{"formula": "monoclinic Hf2Ta3Si4", "sg": "P2_1/c, No. 14", "case": "neutral vacancy on the Si sublattice (V(Si)) (next to 4 Hf, 1 Si and 4 Ta), 36-site supercell", "xc": "DFT (r2SCAN)", "mean outward relaxation of the nearest neighbours around the defect [angstrom]": -0.018, "maximum atomic displacement in the host lattice [angstrom]": 0.094}
{"formula": "tetragonal HfMoGa6", "sg": "P4/mmm, No. 123", "case": "neutral Hf-on-Ga antisite (Hf(Ga)) (next to 8 Ga and 4 Hf), 32-site supercell", "xc": "DFT (r2SCAN)", "mean outward relaxation of the nearest neighbours around the defect [angstrom]": 0.028, "maximum atomic displacement in the host lattice [angstrom]": 0.133}
{"formula": "trigonal SnPt3Se8", "sg": "P-3m1, No. 164", "case": "neutral vacancy on the Se sublattice (V(Se)) (site 1 of 4), 36-site supercell", "xc": "r2SCAN+D3(BJ)", "mean outward relaxation of the nearest neighbours around the defect [angstrom]": 0.003, "maximum atomic displacement in the host lattice [angstrom]": 0.111}
{"formula": "trigonal MgCd3Zn2Se6", "sg": "P3m1, No. 156", "case": "neutral Zn-on-Cd antisite (Zn(Cd)) (site 1 of 3), 48-site supercell", "xc": "hybrid DFT (HSE06)", "mean outward relaxation of the nearest neighbours around the defect [angstrom]": -0.141, "maximum atomic displacement in the host lattice [angstrom]": 0.174}
{"formula": "HfTiWGe6", "sg": "P2", "case": "neutral Hf vacancy, 36-atom cell", "xc": "DFT (r2SCAN)", "mean outward relaxation of the nearest neighbours around the defect [angstrom]": -0.083, "maximum atomic displacement in the host lattice [angstrom]": 0.140}
{"formula": "trigonal Sc6Sn2O", "sg": "P-3m1, No. 164", "case": "neutral Sc-on-Sn antisite (Sc(Sn)), 27-site supercell", "xc": "DFT (r2SCAN)", "mean outward relaxation of the nearest neighbours around the defect [angstrom]": -0.013, "maximum atomic displacement in the host lattice [angstrom]": 0.073}
{"formula": "Ge4Sb2Te7", "sg": "R-3m", "case": "neutral Te-on-Sb antisite, 52-atom cell", "xc": "r2SCAN+rVV10", "mean outward relaxation of the nearest neighbours around the defect [angstrom]": 0.035, "maximum atomic displacement in the host lattice [angstrom]": 0.130}
{"formula": "rhombohedral Ti4Zr2C5", "sg": "R-3m, No. 166", "case": "neutral Zr-on-Ti antisite (Zr(Ti)) (site 1 of 2), 33-site supercell", "xc": "DFT (r2SCAN)", "mean outward relaxation of the nearest neighbours around the defect [angstrom]": 0.117, "maximum atomic displacement in the host lattice [angstrom]": 0.130}
{"formula": "tetragonal La2CoAl8", "sg": "P4/mmm, No. 123", "case": "neutral vacancy on the Al sublattice (V(Al)) (site 3 of 3), 33-site supercell", "xc": "DFT (r2SCAN)", "mean outward relaxation of the nearest neighbours around the defect [angstrom]": -0.309, "maximum atomic displacement in the host lattice [angstrom]": 1.238}
{"formula": "tetragonal RuPt6Pd", "sg": "P4/mmm, No. 123", "case": "neutral vacancy on the Pt sublattice (V(Pt)) (next to 2 Pd, 8 Pt and 2 Ru), 32-site supercell", "xc": "DFT (r2SCAN)", "mean outward relaxation of the nearest neighbours around the defect [angstrom]": -0.065, "maximum atomic displacement in the host lattice [angstrom]": 0.110}
{"formula": "orthorhombic FeIrB", "sg": "Fdd2, No. 43", "case": "neutral vacancy on the B sublattice (V(B)), 24-site supercell", "xc": "DFT (r2SCAN)", "mean outward relaxation of the nearest neighbours around the defect [angstrom]": -0.051, "maximum atomic displacement in the host lattice [angstrom]": 0.125}
{"formula": "trigonal Nb5WC2N4", "sg": "P3m1, No. 156", "case": "neutral vacancy on the C sublattice (V(C)) (next to 6 Nb), 48-site supercell", "xc": "DFT (r2SCAN)", "mean outward relaxation of the nearest neighbours around the defect [angstrom]": 0.032, "maximum atomic displacement in the host lattice [angstrom]": 0.036}
{"formula": "CeNiGa6", "sg": "P4/mmm", "case": "neutral Ni-on-Ga antisite (next to 5 Ga), 32-atom cell", "xc": "DFT (PBEsol)", "mean outward relaxation of the nearest neighbours around the defect [angstrom]": -0.136, "maximum atomic displacement in the host lattice [angstrom]": 0.148}
{"formula": "rhombohedral KScIn2Br6", "sg": "R3, No. 146", "case": "neutral vacancy on the In sublattice (V(In)) (site 1 of 2), 30-site supercell", "xc": "DFT (PBEsol)", "mean outward relaxation of the nearest neighbours around the defect [angstrom]": 0.039, "maximum atomic displacement in the host lattice [angstrom]": 0.409}
{"formula": "V2WB6", "sg": "P6/mmm", "case": "neutral B vacancy, 27-atom cell", "xc": "DFT (r2SCAN)", "mean outward relaxation of the nearest neighbours around the defect [angstrom]": -0.033, "maximum atomic displacement in the host lattice [angstrom]": 0.050}
{"formula": "tetragonal Ir2RhCo4Ni", "sg": "P4/mmm, No. 123", "case": "neutral Rh-on-Ni antisite (Rh(Ni)), 32-site supercell", "xc": "DFT (PBEsol)", "mean outward relaxation of the nearest neighbours around the defect [angstrom]": 0.025, "maximum atomic displacement in the host lattice [angstrom]": 0.033}